Simulation summary

Compound; Space group; System; Theory; Result
TiIr; P4/mmm; -; RPA@r2SCAN; ΔEf -0.88 eV atom⁻¹
Co3Ni3Pt2; Pmmn; 2 + 2 superlattice; EAM (force field); B0 200 GPa
Zr₄FeCo; I422; -; DFT (LDA); DOS near EF (about ±0.4 eV) 1.088 states/eV per atom
BaMgPH; P3m1; -; PET-OMat-S (machine-learned potential); B0 39 GPa